{"formula": "HZO (HfZrO4)", "sg": "No. 7", "case": "defect pair of an O vacancy defect and Hf-site Si, polar orthorhombic phase, Hf and Zr in alternate (001) planes, charge +2, at a 3-fold site of O, C1 symmetry, atom: the defect's Si, with 4 O as neighbours", "xc": "r2SCAN meta-GGA", "single-atom (Einstein) wavenumber (stiffest axis, with all other atoms held) [cm-1]": 599, "single-atom (Einstein) wavenumber (middle axis, with all other atoms held) [cm-1]": 582, "single-atom (Einstein) wavenumber (softest axis, with all other atoms held) [cm-1]": 533}